Computed values

| Crystal | Space group | System | Method | Result |
|---|---|---|---|---|
| Bi6VO12 | R-3 | (01-12) surface, ending in Bi over O | r²SCAN | outward displacement of the outermost Bi atoms relative to the slab centre -0.11 Å |
| Pd2ZrSn | Fm-3m, no. 225 | (100) facet, top layer a half-occupied layer of Pd, then ZrSn | r²SCAN | outward displacement of the outermost Pd atoms relative to the slab centre -0.28 Å |
| Nb2(PO4)3 | C2/c, no. 15 | (001) facet, top layer NbO2, then O | r²SCAN | outward displacement of the outermost O atoms relative to the slab centre -0.07 Å; outward displacement of the outermost Nb atoms relative to the slab centre -0.60 Å |
| Hf3TiN4 | R-3m | (0001) surface, ending in half a plane of Ti over N | r²SCAN | outward displacement of the outermost Ti atoms relative to the slab centre -0.30 Å |
| Li9Al4Sn5 | P-3m1, no. 164 | (10-11) facet, top layer a half-occupied layer of Li, then Sn | r²SCAN | outward displacement of the outermost Li atoms relative to the slab centre 0.79 Å |
| barium magnesium disilicate | C2/c, no. 15 | (110) facet, top layer O, then O and Si | r²SCAN | outward displacement of the outermost O atoms relative to the slab centre -0.37 Å |
| Mg2OS | Pmmn, no. 59 | (010) facet, top layer Mg2OS, then Mg2OS | r²SCAN | outward displacement of the outermost O atoms relative to the slab centre 0.02 Å; outward displacement of the outermost S atoms relative to the slab centre 0.01 Å |
| Y2Hf2N3 | C2/m, no. 12 | (001) facet, top layer Hf, then N | r²SCAN | outward displacement of the outermost Hf atoms relative to the slab centre -0.11 Å |